We ran r2SCAN on Zn on Ga's site next to interstitial F in wurtzite GaN in P63mc (charge 0) (remark: such values missed their lab check) and found that its initial-state N 1s BE shift vs. pristine bulk (one atom, 2.0 Å from defect center) is -0.54 eV, its initial-state ΔEB(N 1s), defective minus perfect crystal, for a single atom 2.3 Å from the defect centre (lower signed value of 2 site types there) is -0.36 eV, its N 1s BE(defective) − BE(pristine), initial state only, single atom, higher-valued of 2 kinds of site at 2.3 Å from the defect centre is 2.00 eV, its initial-state N 1s BE shift vs. pristine bulk (one atom, 2.4 Å from defect center) is -0.36 eV, its initial-state N 1s BE shift vs. pristine bulk (one atom, 3.0 Å from defect center) is 0.16 eV and its initial-state N 1s BE shift vs. pristine bulk (one atom, 3.4 Å from defect center) is 0.10 eV.